Simulation summary

Crystal & Space group & Case & Functional & Remark & Result \\
\hline
rhombohedral K₄ZnSb₂ & R3̄m, #166 & - & DFT-HSE06 & doubtful & directionally averaged hole effective mass (harmonic mean) 1.530 mₑ \\
FrK2As & Fm-3m & - & DFT-HSE06 & doubtful & directionally averaged hole effective mass (harmonic mean) 0.368 mₑ \\
Al$_{3}$AgAsPTe$_{2}$ & I2$_{1}$2$_{1}$2$_{1}$, orthorhombic & - & DFT-HSE06 & - & directionally averaged hole effective mass (harmonic mean) 0.634 mₑ; ΔH$_{mix}$ relative to AgAl$_{3}$As$_{2}$Te$_{2}$ (P$\bar{4}$m2) and AgAl$_{3}$P$_{2}$Te$_{2}$ (P$\bar{4}$m2) 0.735 meV atom⁻¹ \\
Zn$_{2}$Pt$_{2}$PdO$_{8}$ & C2, monoclinic & - & DFT-r2SCAN & - & directionally averaged hole effective mass (harmonic mean) 2.068 mₑ; ΔH$_{mix}$ relative to Pd$_{3}$Zn$_{2}$O$_{8}$ (C2/m) and Pt$_{3}$Zn$_{2}$O$_{8}$ (C2/m) -2.025 meV atom⁻¹ \\
cadmium(II) iodide (CdI$_{2}$) & R$\bar{3}$m, rhombohedral & - & rVV10 & - & directionally averaged hole effective mass (harmonic mean) 1.224 mₑ \\
ordered Cd$_{0.4}$Hg$_{0.4}$Zn$_{0.2}$S & Cm, monoclinic & - & optB88-vdW & - & directionally averaged hole effective mass (harmonic mean) 0.162 mₑ \\
ordered Ga$_{0.8}$Al$_{0.2}$P$_{0.6}$As$_{0.4}$ & F222, orthorhombic & - & DFT-r2SCAN & - & directionally averaged hole effective mass (harmonic mean) 0.216 mₑ \\
CdPb$_{2}$O$_{2}$I$_{2}$ & C2/m, monoclinic & free-standing 2D crystal, layer count 1 & HISS & doubtful & directionally averaged hole effective mass (harmonic mean) 0.690 mₑ \\